Simulation summary

PET-OMat-S (machine-learned potential) gives Nb5Re2 (R-3m) a bulk modulus of 222 GPa.

MS2 gives rhombohedral CdSiCl6 (R-3) an energy of formation of -0.99 eV per atom.